DFT results

With HSEsol, we obtain for a (100) slab of Sc5SiSe4 [I4/m] (8.6 Å thick film) (remark: doubtful: it includes the strain energy of another functional's geometry) a surface energy per unit area of 1.02 J/m2.
Calculations on a (11-20) slab of CoPdGe2Si2 [R3m] (7.9 Å thick film) with SG4 (remark: doubtful: it includes the strain energy of another functional's geometry) yield a surface energy per unit area of 1.32 J/m2.
Calculations on a (001) slab of SrO2 [Immm] (9.7 Å thick film) with r2SCAN yield a surface energy per unit area of 0.75 J/m2.
With r2SCAN, we obtain for a (001) slab of Ti5NbRu6 [Immm] (13.0 Å thick film) a surface energy per unit area of 2.68 J/m2.
With LDA, we obtain for a (100) slab of PbO2 [Pnnm] (12.5 Å thick film) a surface energy per unit area of 1.11 J/m2.
With r2SCAN, we obtain for a (100) slab of NbVB [I4/mmm] (4.9 Å thick film) a surface energy per unit area of 3.39 J/m2.
Calculations on the (10-10) surface of wurtzite InN [P63mc] (9.2 Å film) with r2SCAN yield a surface energy per unit area of 1.42 J/m2.
Calculations on the (11-20) surface of HfAuAl [P-6m2] (8.8 Å film) with r2SCAN yield a surface energy per unit area of 1.88 J/m2.